Calculated properties

[r²SCAN+rVV10] Mg (10-10) grown on LaMg3 (100): work of separation = 1.55 J/m², shortest distance across = 2.88 Å, contact potential = 0.426 eV
[DFT (r2SCAN)] UFeAs2 in P4/nmm: largest atomic moment = 2.94 μB, magnetisation = 0.00 T, size of the spin polarisation at Fermi level = 0.00 %
[r²SCAN+rVV10] WC (10-10) grown on CaAgP (10-10) (remark: this method failed a lab check: work of separation): work of separation = 2.43 J/m²
[r²SCAN+rVV10 with HSE06 band edges] MoSe2/HfS3 heterobilayer (remark: this method failed a lab check: barrier for holes): hole barrier from the lower sheet into the upper = -0.925 eV
[r²SCAN+rVV10] Pm-3m VRh3(110) on Pnma CaSnO3(010), fit 2: shortest distance across = 1.79 Å, interface dipole = -0.0194 eV
[r²SCAN+rVV10] Mg(OH)2/MoxW1−xSe2 (x = 0.75) heterobilayer: binding energy = 14.1 meV/Å², spacing = 2.68 Å, interface dipole = -0.115 eV
[r²SCAN+rVV10 with HSE06 band edges] monoclinic MoO2 (10-1) contact to AlInP2 (100) [zincblende (110)] (remark: this method failed a lab check: a barrier's change between two metals on one substrate): electron barrier = 1.28 eV, hole barrier = 0.902 eV
[DFT (r2SCAN)] a-ZrO2 covered by Al3Ta (remark: a learned potential made the glass; this method failed a lab check: effective work function on HfO₂): effective work function = 3.65 eV
[r²SCAN+rVV10] bcc W (110) grown on HoAuSn (110) (remark: this method failed a lab check: work of separation): work of separation = 3.15 J/m²
[r²SCAN+rVV10 with HSE06 band edges] CaHBr (001)/SmSF (001) heterointerface (remark: 4f levels left out): valence offset (film less substrate) = -0.642 eV, conduction offset (film less substrate) = 2.47 eV
[r²SCAN+rVV10] GaSb (111)A grown on rhombohedral Al2O3 (0001): work of separation = 0.856 J/m², shortest distance across = 2.18 Å, interface dipole = 1.27 eV
[r²SCAN+rVV10 with HSE06 band edges] CoSi2 (110) contact to SrTiO3 (110) (remark: this method failed a lab check: a barrier's change between two metals on one substrate): electron barrier = 0.181 eV, hole barrier = 3.15 eV
[r²SCAN+rVV10] cubic GeTe (100) grown on CrCl3 (0001): work of separation = 0.270 J/m², shortest distance across = 3.72 Å, interface dipole = -0.540 eV
[r²SCAN+rVV10] LaZn (100) grown on HfTe3 (001): work of separation = 2.03 J/m², shortest distance across = 3.03 Å, contact potential = -2.00 eV
[r²SCAN+rVV10] HfSiS (001) grown on Ge (100): shortest distance across = 2.56 Å, interface dipole = 0.316 eV
[r²SCAN+rVV10] orthorhombic CsPbBr3 (010) grown on InP (110), fit 2: work of separation = 0.564 J/m², shortest distance across = 2.66 Å, interface dipole = -0.282 eV
[HSE06 + SOC] Si1−xGex (x = 0.125)/Si0.6875Ge0.28125Sn0.03125 heterojunction (substrate: Ge(001)): electron barrier from the first layer into the second = 0.206 eV, hole barrier from the first layer into the second = -0.0793 eV, calculated first layer's gap = 0.494 eV, calculated second layer's gap = 0.620 eV
[r²SCAN+rVV10] FeSn (10-10) grown on SrCN2 (11-20) (remark: this method failed a lab check: work of separation): work of separation = 0.730 J/m²
[r²SCAN with HSE06 band edges] Tl/AlP (001) contact (remark: this method failed a lab check: a barrier's change between two contacts on one III–V crystal; this method failed a lab check: a barrier's change between two nitrides or other such compounds on Si or Ge): electron barrier = 0.996 eV, hole barrier = 1.26 eV
[r²SCAN+rVV10] MnTe (0001) grown on BeTe (111)B: work of separation = 0.366 J/m², shortest distance across = 2.46 Å, interface dipole = -0.999 eV
[DFT (r2SCAN)] Ga2GeO5 in Pnnm: formation energy = -1.97 eV per atom
[r²SCAN+rVV10] CaO2 (001) grown on CaO (100), fit 2: work of separation = 0.516 J/m², shortest distance across = 2.38 Å, interface dipole = 0.557 eV
[r²SCAN+rVV10] PrH2 (111) grown on Bi2O2S (021) (remark: this method failed a lab check: work of separation): work of separation = 1.28 J/m²
[r²SCAN+rVV10 with HSE06 band edges] NiS (10-11) contact to Ba4As2O (101) (remark: this method failed a lab check: a barrier's change between two metals on one substrate): electron barrier = 0.603 eV, hole barrier = 0.530 eV